Calculated properties

1. GdAgSe2 (I41md), (100) surface, ending in GdAgSe2 over GdAgSe2, from the bulk band edges: r2SCAN+rVV10 E_vac − E_CBM 3.2 eV
2. CuMg2(PO4)2 (001) (P-1, No. 2), O-terminated, with O and Mg beneath, from the bulk band edges: HSE E_vac − E_CBM 4.3 eV
3. BaMnBiF (101) (P4/nmm, No. 129), Ba-terminated, with MnF beneath, from the bulk band edges: r2SCAN+rVV10 E_vac − E_CBM 1.7 eV
4. Mg2Ni3O8 (110) (C2/m, No. 12), O-terminated, with O and Mg beneath, from the bulk band edges: r2SCAN+U E_vac − E_CBM 5.9 eV
5. Sr3NiScO6 (C2/c), (11-1) surface, ending in 2 Sr over O, from the bulk band edges: HSE E_vac − E_CBM 1.5 eV
6. YCrSeO6 (0001) (P-31c, No. 163), terminated by a half-occupied layer of CrSe, with 3 O beneath, from the bulk band edges: HSE E_vac − E_CBM 2.3 eV
7. yttrium(III) selenide (001) (Fddd, No. 70), YSe2-terminated, with Y2Se2 beneath, from the bulk band edges: r2SCAN+rVV10 E_vac − E_CBM 3.7 eV
8. CaAlO(BO3) (Ccc2, No. 37), (010) slab, O-terminated, with Ca beneath, from the bulk band edges: HSE E_vac − E_CBM 0.8 eV
9. barium vanadium sulfide (010) (Cc, No. 9), S-terminated, with Ba beneath, from the bulk band edges: r²SCAN E_vac − E_CBM 3.2 eV
10. Sr2BN2Cl (201) (Pnma, No. 62), Cl-terminated, with Sr beneath, from the bulk band edges: r²SCAN E_vac − E_CBM 0.5 eV
11. CuZn2GaS4 (110) (I-42m, No. 121), CuGaS2-terminated, with Zn2S2 beneath, from the bulk band edges: HSE E_vac − E_CBM 3.6 eV
12. ordered Sn0.25Ge0.5Si0.25 (110) (I-42d, No. 122), Ge-terminated, with SnSi beneath, from the bulk band edges: HSE E_vac − E_CBM 3.8 eV
13. ordered Cd0.2Zn0.8Te0.8Se0.2 (100) (Imm2, No. 44), CdZn4Te4Se-terminated, with CdZn4Te4Se beneath, from the bulk band edges: r2SCAN+rVV10 E_vac − E_CBM 3.9 eV
14. SrMg2P2 (10-11) (P-3m1, No. 164), Mg-terminated, with P beneath, from the bulk band edges: HSE E_vac − E_CBM 2.0 eV
15. Ba4Ir3TaO12 (R-3m), (10-14) surface, ending in half a plane of Ba2O2 over Ir, from the bulk band edges: r²SCAN E_vac − E_CBM 3.2 eV
16. Ho3GaS6 (Cmc21), (110) surface, ending in S over Ho, from the bulk band edges: r²SCAN (remark: 4f levels left out) E_vac − E_CBM 3.5 eV